Calculated properties

K3Os2P3 (P21/m) was studied in r²SCAN, where its ε_1 at 633 nm equals 4.4 and its imaginary dielectric function ε_2(633 nm) equals 4.7.
C10H12Br4N2Pb (C2/m) was studied in r2SCAN+rVV10, where its bandgap pressure coefficient α_P equals -56.5 meV/GPa, its calculated band-gap deformation potential dE_g/d ln V equals 0.99 eV, its calculated rate of change of the minimum vertical gap with the natural logarithm of volume equals 1.06 eV and its hydrostatic bulk modulus equals 17.5 GPa.
CaB3O3(OH)5·H2O (P-1) was studied in r2SCAN+rVV10, where its K/G equals 1.73, its longitudinal wave speed c_L equals 5.72 km s⁻¹, its sound velocity v_T (shear mode) equals 3.27 km s⁻¹, its Debye velocity equals 3.63 km s⁻¹, its T_Debye equals 532 K and its minimum lattice thermal conductivity equals 1.7 W/(m K).
Ac2NpPuN6 (P21/c) was studied in r²SCAN, where its N 2p orbital occupancy per atom equals 3.7 and its nitrogen 2p band centre (filled states only, valence band top at zero) equals -2.47 eV.